According to r²SCAN+rVV10, Ge3 S2 Se3 Sn2 (R3m, No. 160) (under uniaxial strain of -0.75% in the [0001] direction) has a strain-induced change in total energy of 0.095 meV per atom and a uniaxial stress (tension positive) of -0.173 GPa.
According to DFT-PBEsol, ordered AlAs0.75Sb0.25 (R3m, No. 160) (same cell size and shape as Ga4As3Sb) (remark: without LO-TO splitting) has a highest-frequency Γ mode without LO–TO splitting of 379 cm^-1.
At the DFT-HSE06 level, Ge1 Pd1 Pt1 Si1 (Pmn21, No. 31) (same cell size and shape as PtNiGeSi) shows a calculated band-gap energy of 0.00 eV.
At the r²SCAN+rVV10 level, Al1 Mn1 Ni1 Ru1 (F-43m, No. 216) (under uniaxial strain of +0.75% in the [001] direction) shows an atomic volume of 12.6 A^3/atom.
At the HSE06+D3(BJ) level, Bi1 Cl6 Rh1 (C2, No. 5) shows a frequency of the lowest Γ-point optical mode (negative values denote imaginary frequencies) of -41.45 cm^-1.
At the r²SCAN+D3(BJ) level, CdCl2-type magnesium chloride ([1-100], [11-20] shear strain component = +1.8%) shows a frequency of the lowest Γ-point optical mode (negative values denote imaginary frequencies) of 160.1 cm^-1.
At the DFT-HSE06 level, Ba1 Ni3 Zn2 (P6/mmm, No. 191) shows a bulk modulus K of 87 GPa.
At the DFT-PBEsol level, Cu1 Ge1 N1 O1 (Pmc21, No. 26) shows a CBM effective mass of 0.54 m₀.
According to rMS-RPBEl, In3 La1 Y2 (P4/mmm, No. 123) has a density of states within about 0.2 eV of the Fermi energy of 0.527 states/eV per atom.
According to DFT (LDA), Al1 In1 O3 (R3m, No. 160) (-3.6% biaxial strain parallel to (11-20)) has a calculated band-gap energy of 2.26 eV.
At the DFT-PBEsol level, Sr3Ga2SnSi (Imm2) (+2.25% shear strain between [001] and [100]) shows a frequency of the lowest Γ-point optical mode (negative values denote imaginary frequencies) of 57.41 cm^-1.
According to SCAN+rVV10, Ga4AlN5 (R3m) has a CBM effective mass of 0.19 m₀.
According to rSCAN, HfGeAs (P4/nmm) has an atomic volume of 18.4 A^3/atom.
According to SCAN+rVV10, Al1 As1 Se1 Si1 (P3m1, No. 156) has an atomic volume of 24.0 A^3/atom.
According to DFT-r2SCAN, K2Na2MgZn3P4 (Fmm2) (+3% uniaxial strain along [100], other dimensions held) has a strain-induced change in total energy of 5.258 meV per atom and a uniaxial stress (tension positive) of 2.480 GPa.
According to DFT-HSE06, B2 N1 P1 (Pmn21, No. 31) ([100], [010] shear strain component = +5.4%) has a calculated band-gap energy of 0.68 eV.
According to DFT-PBEsol, Ir1 P1 Se1 (P213, No. 198) has a mh* (harmonic average over directions) of 0.465 m₀, a modulus of rigidity (Hill average) of 119.6 GPa, an isotropic Young's modulus in the Voigt–Reuss–Hill (VRH) scheme of 297.9 GPa, a C11 of 410.1 GPa and a C12 of 87.49 GPa.
At the DFT-HSE06 level, Bi1 K2 Pb1 Sb1 (Ima2, No. 46) shows a calculated band-gap energy of 0.41 eV.
At the DFT-HSE06 level, Ag1 Sn1 Zn1 (P63mc, No. 186) (remark: doubtful: it includes the strain energy of another functional's geometry) shows a heat of formation of 0.15 eV per atom.
According to DD-RSH-CAM, lithium hexafluorostannate (P-31m, No. 162) has a calculated band-gap energy of 12.39 eV.
According to PET-OMat-S (machine-learned potential), α-gallium nitride has a heat of formation of -0.52 eV per atom. As measured, it has a formation enthalpy of -37.7 kcal/mol (N2 equilibrium pressure).
According to LAK, Mo3 Rh1 (Pm-3n, No. 223) has a density of states within about 0.2 eV of the Fermi energy of 1.203 states/eV per atom.
At the DFT-HSE06 level, B1 La1 N1 Rh1 (P4/nmm, No. 129) shows a calculated band-gap energy of 0.00 eV.
According to MS-PBEl, Bi6 Cd4 O13 (Amm2, No. 38) has a calculated band-gap energy of 1.75 eV.